{"compound": "single-layer MoS2 loaded with 8.6 nm⁻² of added Cl", "system": "recoil ejection of MoCl5 from the surface, MoCl5 with 1 Mo-S bond to the surface given 1.24 eV of translational energy straight out along the normal, its Mo starting 1.66 Å under the highest atom, single run in a 1.40 nm² cell at 0 K", "method": "r2SCAN molecular dynamics", "kinetic energy of the MoCl5 along the normal (at 810.12 fs) [eV]": 0.16, "kinetic energy of the MoCl5 along the normal (at 958.75 fs) [eV]": 0.14}